## Sr4NiPtCu2P4 (Imm2)
LDA results
remark: doubtful
DOS near EF (about ±0.4 eV): 0.331 states/eV per atom

## Gd3NSc (Pm-3m)
GGA-PBEsol results
lowest optical-branch frequency at the BZ center (negative for an imaginary mode): 94.25 cm⁻¹

## AlAs3Ga3P (R3m), (11-20)-plane biaxial strain: -2.4%
PET-OMAD-S (machine-learned potential) results
volume per atom: 21 Å^3/atom

## PbSeSnTe (P4/nmm)
r2SCAN+rVV10 results
max. Γ phonon freq. (computed cell): 122.9 cm⁻¹

## CaSiZn (Cmcm)
SG4 results
DOS near EF (about ±0.4 eV): 0.260 states/eV per atom

## Hf2MnTi3 (R-3m)
r²SCAN results
lowest optical-branch frequency at the BZ center (negative for an imaginary mode): 103.1 cm⁻¹

## AgCuIn2Se4 (I-4)
SevenNet-l3i5 (machine-learned potential) results
max. Γ phonon freq. (computed cell): 200.5 cm⁻¹
mixing enthalpy with respect to I-42d CuInSe2 and I-42d AgInSe2: 5.688 meV per atom

## LiSrCuCl6 (P312)
HISS results
direction-averaged hole mass mh (harmonic mean): 1.072 mₑ
largest on-site spin moment: 0.869 Bohr magnetons

## AsGeLa2Pd2 (P-6m2)
vdW-DF3-opt2 results
remark: doubtful: it includes the strain energy of another functional's geometry
formation enthalpy: -1.1 eV/atom

## S5SeV2Zr (Cm)
HSE results
remark: doubtful: it includes the strain energy of another functional's geometry
formation enthalpy: -1.2 eV/atom

## CdMg4O6Zn (C2/m)
HSE results
direction-averaged hole mass mh (harmonic mean): 1.355 mₑ
max. Γ phonon freq. (computed cell): 586.7 cm⁻¹
mixing enthalpy with respect to Immm Mg2CdO3 and Immm Mg2ZnO3: 8.659 meV per atom

## LiZrSe2 (P-3m1)
SCAN+rVV10 results
volume per atom: 20 Å^3/atom